Crystal	Symmetry	Theory	Electron effective mass m* [m_0]
CaMg3Sb2N6	P1, triclinic	HLE17	0.31